Calculated properties

## Cr3Ge3HfTi2 [Amm2]
r2SCAN results
atomic volume: 15.6 A^3/atom